Simulation summary

Calculations on a (001)-oriented film of BaCaSn (thickness: approx. 10 Å) with MVS yield a conduction band minimum below the vacuum level of 1.58 eV.
Calculations on the (110) surface of Ti2Pd2GaBi (space group No. 122) (film 4.3 angstroms in thickness) with DFT (r2SCAN) yield a conduction band minimum below the vacuum level of 4.17 eV.